{"formula": "AuNiSn₂", "sg": "P3̄m1, no. 164", "xc": "r²SCAN+rVV10", "(ρλ)_ab [10⁻¹⁶ Ω m²]": 9.170, "ρλ along the c-axis [10⁻¹⁶ Ω m²]": 13.96}